DFT results

SiC in P6₃mc, Li_i at the 90° Si-core Shockley partial in the basal plane, 4H polytype, Burgers vector 1/3⟨1-100⟩, line along ⟨11-20⟩, glide plane (0001), core structure: glide set, with the double-period reconstruction, one defect per 12.3 Å of line by HSE06 on r2SCAN geometries (remark: not checked against measurements) → thermodynamically stable defect charge state at the core, midgap Fermi level 1 e, thermodynamically stable defect charge state in bulk, midgap Fermi level 1 e
GaAs in F4̄3m, Cu interstitial at the As core of the perfect 60° dislocation, Burgers vector 1/2⟨110⟩, line along ⟨110⟩, glide plane (111), core structure: glide set, with a 5/7 ring and a single period, one defect per 16.0 Å of line by HSE06 on r2SCAN geometries (remark: not checked against measurements) → thermodynamically stable defect charge state at the core, midgap Fermi level 1 e, thermodynamically stable defect charge state in bulk, midgap Fermi level 1 e
Sn interstitial in a-SiBCN with 8% H, Fermi level at the middle of the band gap by HSE06 on r2SCAN geometries (remark: not checked against measurements; the glass is a bond-switching model; no lower charge was tried; the guest binds to a flaw of the glass in some cells) → equilibrium charge state 0.00 e
an extra Ir atom in amorphous TiSi2O6, Fermi level at mid-gap by DD-PBE0 on r2SCAN geometries (remark: not checked against measurements; a learned potential made the glass) → equilibrium charge state 1 e
Bi interstitial in hydrogenated amorphous silicon nitride (a-SiN:H, 20 at.% H), Fermi level at the middle of the band gap by DD-PBE0 on r2SCAN geometries (remark: not checked against measurements; the glass is a bond-switching model; no lower charge was tried) → equilibrium charge state 0.00 e
interstitial Ga in a-SiCN:H with 21 at.% H, Fermi level at the middle of the band gap by PBEsol on r2SCAN geometries (remark: not checked against measurements; the glass is a bond-switching model; the guest binds to a flaw of the glass in some cells) → equilibrium charge state 1 e
single interstitial In atom in a-La₂Si₂O₇, Fermi level at the middle of the band gap by r2SCAN meta-GGA (remark: not checked against measurements; a learned potential made the glass) → equilibrium charge state 1 e
single interstitial Ir atom in a-Nb₂O₅, Fermi level at the middle of the band gap by HSE06 on r2SCAN geometries (remark: not checked against measurements; a learned potential made the glass) → equilibrium charge state 3 e